First-principles data

According to HSE06 hybrid DFT, ordered Hg0.75Zn0.25Se0.25Te0.75 (space group Pmm2, #25) has a volume of 32.1 Å³/atom.

According to vdW-DF-cx, NbPt2 (space group I4/mmm, #139) has a calculated band gap of 0.00 eV.

At the SG4 level, ordered Cs0.2Rb0.8I (space group R-3m, #166) shows a hole mass (harmonic mean over directions) of 1.257 m_e.

At the DFT (PBEsol) level, Mg2AgGaS4 (space group I-42m) shows a lowest optical phonon at the zone centre (negative if imaginary) of 60.14 cm⁻¹, a mean electronic relative permittivity of 5.405, a long-wavelength refractive index (mean over directions) of 2.325 and a birefringence (extraordinary less ordinary index) of -0.076.